Task: estimate the HISS result for a (100)-oriented Ga5As4Sb surface (space group I-4m2) (6.1 Å film).
Answer: calculated lowest direct bandgap 1.259 eV

Q: What does HSE06 hybrid DFT give for a (110)-oriented Pb4Mg3Se7 surface (space group C2/m) (8.0 Å film)?
A: The calculated lowest direct bandgap is 2.518 eV.